Computed values

* Pd₈SiSb₂ [C2/m, monoclinic]: r²SCAN (remark: metallic, and in good metals electrons carry most of the heat) bulk over shear modulus 5.82, longitudinal sound speed 4.23 km/s, transverse sound speed 1.58 km/s, mean sound speed 1.80 km/s, Debye temperature 212 K, minimum lattice thermal conductivity 0.64 W/(m K)
* CoFe₄ [R3̄m, rhombohedral]: r²SCAN (remark: metallic, and in good metals electrons carry most of the heat) bulk over shear modulus 1.98, longitudinal sound speed 6.26 km/s, transverse sound speed 3.44 km/s, mean sound speed 3.84 km/s, Debye temperature 505 K, minimum lattice thermal conductivity 1.4 W/(m K)
* CuRh₂Ca₂Si₃ [Amm2, orthorhombic]: r²SCAN (remark: metallic, and in good metals electrons carry most of the heat) bulk over shear modulus 1.74, longitudinal sound speed 6.25 km/s, transverse sound speed 3.56 km/s, mean sound speed 3.96 km/s, Debye temperature 453 K, minimum lattice thermal conductivity 1.1 W/(m K)
* HfV6P4 [P-6m2]: r²SCAN (remark: metallic, and in good metals electrons carry most of the heat) bulk over shear modulus 2.12, longitudinal sound speed 6.66 km/s, transverse sound speed 3.58 km/s, mean sound speed 4.00 km/s, Debye temperature 500 K, minimum lattice thermal conductivity 1.4 W/(m K)
* LuPtAs [P63/mmc]: r²SCAN (remark: metallic, and in good metals electrons carry most of the heat) bulk over shear modulus 2.90, longitudinal sound speed 3.82 km/s, transverse sound speed 1.86 km/s, mean sound speed 2.09 km/s, Debye temperature 232 K, minimum lattice thermal conductivity 0.58 W/(m K)
* C₂₄H₂₀O₄PRe [I4̄, tetragonal]: r²SCAN+rVV10 bulk over shear modulus 3.39, longitudinal sound speed 3.19 km/s, transverse sound speed 1.47 km/s, mean sound speed 1.65 km/s, Debye temperature 226 K, minimum lattice thermal conductivity 0.72 W/(m K)
* Ti₂Sr₂BaO₇ [I4/mmm, tetragonal]: r²SCAN bulk over shear modulus 1.66, longitudinal sound speed 7.07 km/s, transverse sound speed 4.08 km/s, mean sound speed 4.53 km/s, Debye temperature 569 K, minimum lattice thermal conductivity 1.5 W/(m K)
* HfZrPd4Al2 [P-6m2]: r²SCAN (remark: metallic, and in good metals electrons carry most of the heat) bulk over shear modulus 2.99, longitudinal sound speed 5.06 km/s, transverse sound speed 2.43 km/s, mean sound speed 2.73 km/s, Debye temperature 317 K, minimum lattice thermal conductivity 0.84 W/(m K)
* MnNi₅Se₈ [F4̄3m, cubic]: r²SCAN (remark: metallic, and in good metals electrons carry most of the heat) bulk over shear modulus 2.86, longitudinal sound speed 4.26 km/s, transverse sound speed 2.08 km/s, mean sound speed 2.34 km/s, Debye temperature 263 K, minimum lattice thermal conductivity 0.67 W/(m K)
* Zn₆CaSi₂ [P4/mmm, tetragonal]: r²SCAN (remark: metallic, and in good metals electrons carry most of the heat) bulk over shear modulus 2.94, longitudinal sound speed 4.61 km/s, transverse sound speed 2.23 km/s, mean sound speed 2.51 km/s, Debye temperature 295 K, minimum lattice thermal conductivity 0.79 W/(m K)
* CrSrO₄ [I4₁/a, tetragonal]: r²SCAN bulk over shear modulus 2.39, longitudinal sound speed 5.44 km/s, transverse sound speed 2.82 km/s, mean sound speed 3.16 km/s, Debye temperature 392 K, minimum lattice thermal conductivity 1.1 W/(m K)
* Y8P3NS3 [R-3m]: r²SCAN (remark: metallic, and in good metals electrons carry most of the heat) bulk over shear modulus 1.51, longitudinal sound speed 6.12 km/s, transverse sound speed 3.63 km/s, mean sound speed 4.02 km/s, Debye temperature 424 K, minimum lattice thermal conductivity 0.94 W/(m K)
* Al₄Au₃CuCa₂ [P4̄m2, tetragonal]: r²SCAN (remark: metallic, and in good metals electrons carry most of the heat) bulk over shear modulus 3.72, longitudinal sound speed 4.08 km/s, transverse sound speed 1.82 km/s, mean sound speed 2.05 km/s, Debye temperature 226 K, minimum lattice thermal conductivity 0.59 W/(m K)
* AgZnF3 [R-3]: r²SCAN bulk over shear modulus 7.57, longitudinal sound speed 4.14 km/s, transverse sound speed 1.39 km/s, mean sound speed 1.58 km/s, Debye temperature 196 K, minimum lattice thermal conductivity 0.67 W/(m K)
* GaInMn₄C₂ [P6̄m2, hexagonal]: r²SCAN (remark: metallic, and in good metals electrons carry most of the heat) bulk over shear modulus 1.67, longitudinal sound speed 6.00 km/s, transverse sound speed 3.46 km/s, mean sound speed 3.84 km/s, Debye temperature 498 K, minimum lattice thermal conductivity 1.4 W/(m K)
* ordered ZnSe₀.₂₅S₀.₇₅ [R3m, rhombohedral]: r²SCAN bulk over shear modulus 2.19, longitudinal sound speed 5.19 km/s, transverse sound speed 2.77 km/s, mean sound speed 3.09 km/s, Debye temperature 337 K, minimum lattice thermal conductivity 0.80 W/(m K)
* Ti3Ga2Al3 [Pmmm]: r²SCAN (remark: metallic, and in good metals electrons carry most of the heat) bulk over shear modulus 1.40, longitudinal sound speed 6.91 km/s, transverse sound speed 4.17 km/s, mean sound speed 4.62 km/s, Debye temperature 550 K, minimum lattice thermal conductivity 1.4 W/(m K)
* PtNiMo [Imm2, orthorhombic]: r²SCAN (remark: metallic, and in good metals electrons carry most of the heat) bulk over shear modulus 2.33, longitudinal sound speed 5.54 km/s, transverse sound speed 2.90 km/s, mean sound speed 3.24 km/s, Debye temperature 403 K, minimum lattice thermal conductivity 1.1 W/(m K)
* ordered YMg₀.₂₅Zn₀.₇₅ [Pmmm, orthorhombic]: r²SCAN (remark: metallic, and in good metals electrons carry most of the heat) bulk over shear modulus 1.74, longitudinal sound speed 4.53 km/s, transverse sound speed 2.58 km/s, mean sound speed 2.87 km/s, Debye temperature 297 K, minimum lattice thermal conductivity 0.65 W/(m K)
* PtBa₂O₄ [I4₁/acd, tetragonal]: r²SCAN bulk over shear modulus 3.52, longitudinal sound speed 4.46 km/s, transverse sound speed 2.02 km/s, mean sound speed 2.28 km/s, Debye temperature 271 K, minimum lattice thermal conductivity 0.76 W/(m K)
* CoFeCaP₂ [I4̄m2, tetragonal]: r²SCAN (remark: metallic, and in good metals electrons carry most of the heat) bulk over shear modulus 1.43, longitudinal sound speed 5.98 km/s, transverse sound speed 3.60 km/s, mean sound speed 3.98 km/s, Debye temperature 483 K, minimum lattice thermal conductivity 1.2 W/(m K)
* La6IrS5 [C2/m]: r²SCAN+rVV10 (remark: metallic, and in good metals electrons carry most of the heat) bulk over shear modulus 2.21, longitudinal sound speed 4.49 km/s, transverse sound speed 2.39 km/s, mean sound speed 2.67 km/s, Debye temperature 269 K, minimum lattice thermal conductivity 0.59 W/(m K)
* Hf2Pd2In [P4/mbm]: r²SCAN (remark: metallic, and in good metals electrons carry most of the heat) bulk over shear modulus 2.52, longitudinal sound speed 4.33 km/s, transverse sound speed 2.20 km/s, mean sound speed 2.47 km/s, Debye temperature 276 K, minimum lattice thermal conductivity 0.68 W/(m K)
* CuRh₂Ba [R3m, rhombohedral]: r²SCAN (remark: metallic, and in good metals electrons carry most of the heat) bulk over shear modulus 2.61, longitudinal sound speed 3.99 km/s, transverse sound speed 2.01 km/s, mean sound speed 2.25 km/s, Debye temperature 237 K, minimum lattice thermal conductivity 0.56 W/(m K)